Computed values

tetragonal ordered Hf0.5Zr0.5O2 [I4_1/a, #88], neutral antisite Zr on the Hf sublattice, 24-site supercell, all Δμ = 0 relative to the elemental phases
functional: PET-OMat-S (machine-learned potential)
E_form: 0.27 eV

rhombohedral AlF3, neutral interstitial Al, 32-site supercell, μ_F at the F-rich limit
functional: r2SCAN+rVV10
remark: doubtful: it includes the strain energy of another functional's geometry
E_form: 23.32 eV

Fe2Co [R32], neutral Fe-on-Co antisite, 24-atom cell, Fe-rich
functional: DFT (PBEsol)
E_form: -0.05 eV

WMoS2Te2 [P3m1], neutral W vacancy, 24-atom cell, from the pure elements
functional: DFT (PBE)
remark: doubtful: it includes the strain energy of another functional's geometry
E_form: 2.96 eV

monoclinic ordered GaAs0.6Sb0.4 [Cm, #8], neutral antisite Ga on the Sb sublattice (site 2 of 2), 30-site supercell, all Δμ = 0 relative to the elemental phases
functional: PBE+D3(BJ)
remark: doubtful: it includes the strain energy of another functional's geometry
E_form: 1.24 eV

WSSe [P-6m2], neutral S-on-W antisite (next to 6 S), 24-atom cell, from the pure elements
functional: r2SCAN meta-GGA
remark: doubtful: it includes the strain energy of another functional's geometry
E_form: 5.84 eV

rhombohedral CrF3 [R-3c, #167], neutral F vacancy, 32-site supercell, μ_Cr at the Cr-rich limit
functional: SCAN
remark: doubtful: it includes the strain energy of another functional's geometry
E_form: 1.09 eV

PtPd2NiSi4 [Pm], neutral Pd-on-Pt antisite (site 2 of 2), 32-atom cell, from the pure elements
functional: DFT (PBEsol)
E_form: 0.25 eV

LuSH [P4/nmm], neutral H interstitial, 24-atom cell, from the pure elements
functional: r2SCAN meta-GGA
remark: doubtful: the cell, or its vacuum, may be too small for this result
E_form: 2.23 eV

trigonal Al2InN3 [P3m1, #156], neutral Al vacancy (site 3 of 4), 36-site supercell, all Δμ = 0 relative to the elemental phases
functional: DFT (PBEsol)
E_form: 8.43 eV

trigonal Ge5Sn [P3m1, #156], neutral Ge vacancy (site 3 of 5), 24-site supercell, μ_Sn at the Sn-rich limit
functional: MACE-MPA-0 (machine-learned potential)
E_form: 1.71 eV

TiHfCN [R-3m], neutral N-on-C antisite, 32-atom cell, from the pure elements
functional: r2SCAN meta-GGA
remark: doubtful: it includes the strain energy of another functional's geometry
E_form: -1.88 eV

cubic FeMn2Si [Fm-3m, #225], neutral Si vacancy, 32-site supercell, all Δμ = 0 relative to the elemental phases
functional: DFT (PBEsol)
remark: not the ground state
E_form: 4.17 eV

rhombohedral TiZr2HfN4 [R3m, #160], neutral Hf vacancy, 32-site supercell, all Δμ = 0 relative to the elemental phases
functional: PET-MAD-S 1.6 (machine-learned potential)
E_form: 2.68 eV

orthorhombic Si6C5Ge [Pmm2, #25], neutral antisite Ge on the C sublattice (site 3 of 3), 48-site supercell, all Δμ = 0 relative to the elemental phases
functional: PET-MAD-S 1.6 (machine-learned potential)
E_form: 3.39 eV

beta-Sn3N4, neutral interstitial Li, 28-site supercell, μ_N at the N-rich limit
functional: MACE-MPA-0 (machine-learned potential)
E_form: -0.96 eV

trigonal Ge3C [P3m1, #156], neutral C vacancy, 36-site supercell, μ_Ge at the Ge-rich limit
functional: DFT (PBE)
remark: doubtful: it includes the strain energy of another functional's geometry
E_form: -1.11 eV

rhombohedral SnIn5 [R32, #155], neutral interstitial O, in-plane strain: +2% biaxial, plane: (0001), cell size: 24 atoms, μ_Sn at the Sn-rich limit
functional: SevenNet-l3i5 (machine-learned potential)
E_form: -2.01 eV

trigonal SbI3 [P-31m, #162], neutral I vacancy, 24-site supercell, μ_I at the I-rich limit
functional: PBE+D3(BJ)
E_form: 2.17 eV

trigonal HfCu2P2 [P-3m1, #164], neutral Hf vacancy, 30-site supercell, all Δμ = 0 relative to the elemental phases
functional: DFT (PBEsol)
E_form: 4.25 eV

Sb4SSe2Te3, neutral Sb vacancy (next to 2 S, 3 Se and 1 Te) in a sheet, 20-atom cell, from the pure elements
functional: PBE+D3(BJ)
remark: doubtful: it includes the strain energy of another functional's geometry
E_form: 2.01 eV

GeSiO4 [P21], neutral F interstitial, 24-atom cell, from the pure elements
functional: SevenNet-0 (machine-learned potential)
E_form: -0.01 eV

orthorhombic IrTiO4 [Cmmm, #65], neutral antisite Ir on the Ti sublattice, 24-site supercell, all Δμ = 0 relative to the elemental phases
functional: DFT (PBE)
remark: doubtful: it includes the strain energy of another functional's geometry
E_form: 6.27 eV

tetragonal InCo6ScN2 [P4/mmm, #123], neutral Sc vacancy, 40-site supercell, all Δμ = 0 relative to the elemental phases
functional: SevenNet-0 (machine-learned potential)
E_form: 1.96 eV